First-principles data

SCAN run on SnGe3Te4 (Cm), +2.4% biaxial strain in the (001) plane finished: conduction-band effective mass = 0.16 m_e
PBEsol+D3(BJ) run on Au2H2PCl (Pm) finished: conduction-band effective mass = 0.24 m_e
DFT (PBEsol) run on WMoO6 (P21) (remark: doubtful) finished: conduction-band effective mass = 0.50 m_e
DFT (PBE) run on SrSc2HfO6 (R32) finished: conduction-band effective mass = 0.51 m_e
DFT (PBE) run on MgAu2SiS4 (Pmn21) finished: conduction-band effective mass = 0.54 m_e
DFT-LDA run on W2Mo2Se3Te5 (P3m1), +2% uniaxial strain along [0001] (remark: doubtful) finished: conduction-band effective mass = 0.46 m_e
DFT (PBEsol) run on LaYAl2O6 (R32) finished: conduction-band effective mass = 1.28 m_e
r2SCAN meta-GGA run on Na6SnWO8 (P2) (remark: doubtful) finished: conduction-band effective mass = 1.69 m_e
DFT (PBEsol) run on NaZnHCl2 (Pmmm), at 20 GPa finished: conduction-band effective mass = 0.68 m_e
LAK run on YInGa2O6 (P-3m1) finished: conduction-band effective mass = 0.34 m_e
DFT-LDA run on GeSc4Te7 (P-3m1) finished: conduction-band effective mass = 0.59 m_e
DFT (PBE) run on Na3LiZn2S4 (Imm2) finished: conduction-band effective mass = 0.23 m_e